Simulation summary

[r2SCAN meta-GGA] interstitial H near the interface of SiO2 on GaN(1-100), 1.9 Å into the amorphous SiO2 from interface 2, bonded to 1 O at charge +1, bonded to 1 Si at charge -1 (remark: one site in one model; one charge is only metastable; its depth differs with its charge; the same calculation in HSE06 missed its lab check): transition level above valence band of GaN (+1/-1) = 2.46 eV
[HSE06 hybrid DFT] complex of one nitrogen vacancy and 2 hydrogen atoms near the interface of Si3N4 on the polar surfaces of GaN, 1.4 Å into the amorphous Si3N4 from interface 2, the N face, (000-1), of GaN against Si3N4 (remark: one site in one model; the passivant doesn't stay bonded at the defect; this method missed its lab check): transition level above valence band of GaN (+3/+1) = 1.69 eV